| Formula | Space group | System | Functional | Remark | Ionization energy [eV] |
|---|---|---|---|---|---|
| INa2O6Sc(11-20) surface | #148 | 8.2 Å film | r2SCAN meta-GGA | - | 6.5 |
| CaInO2Cl | C2/m | (100) surface, 21.6 Å film | vdW-DF-cx | - | 6.4 |
| Cu2GeHgS2Se2(110) surface | #42 | 5.6 Å film | r2SCAN meta-GGA | - | 5.8 |
| GeO | #29 | isolated sheet, 2 layers | DFT (PBEsol) | - | 5.3 |
| AsGa3In2P4(100) surface | #44 | 4.0 Å film | HSE06 hybrid DFT | - | 5.7 |
| AlInTe3(010) surface | #9 | 19.3 Å film | r2SCAN meta-GGA | - | 5.2 |
| KInTe2 | I4/mcm | (100) surface, 8.6 Å film | PBEsol+D3 | - | 5.4 |
| KNaTl2O2 | Cm | (010) surface, 7.1 Å film | HISS | - | 4.4 |
| Li2RaSnSe4 | I-42m | (100) surface, 3.6 Å film | r2SCAN meta-GGA | - | 5.9 |
| SScSe(010) surface | #2 | 9.6 Å film | DFT (PBEsol) | - | 5.6 |
| Ba2GeO4(001) surface | #139 | 6.5 Å film | DFT-LDA | - | 3.3 |
| Br2HLa | #194 | isolated sheet, 1 layer | HSE06+D3 | - | 7.9 |
| aragonite CaCO3 | Pnma | (001) surface, 15.9 Å film | MS-PBEl | - | 5.0 |
| LuS2Tl(11-20) surface | #166 | 7.7 Å film | DFT (PBEsol) | - | 4.8 |
| Fr2Te3(110) surface | #36 | 13.9 Å film | HSE12 | - | 4.5 |
| Mg3S2Se(010) surface | #71 | 10.6 Å film | DFT (PBEsol) | - | 5.2 |
| F2OPt | - | point defect Se(F) (2-fold site) in a sheet, 1 in 16 | SOGGA | doubtful | 7.1 |
| Cl6CsV(010) surface | #12 | 13.8 Å film | DFT (PBEsol) | - | 7.0 |
| Ba2CoN2 | - | thin film exposing the (001) face, about 13 Å thick (on the ordered crystal's own axes), with C for the outermost N | DFT (PBEsol) | - | 2.4 |
| HfMo2O8 | - | neutral point defect Vac(O) (2-fold site) in a sheet, 33-atom cell | TASK | - | 6.6 |
| Cl2KTl(110) surface | #225 | 10.6 Å film | r2SCAN meta-GGA | - | 5.9 |
| K2CdGeSe4 | I-42m | (001) surface, 16.9 Å film | HSE06 hybrid DFT | - | 5.7 |
| InNiO3(11-20) surface | #161 | 10.4 Å film | HISS | - | 7.6 |
| SSeZr | #10 | isolated sheet, 3 layers | r²SCAN+D3(BJ) | - | 6.2 |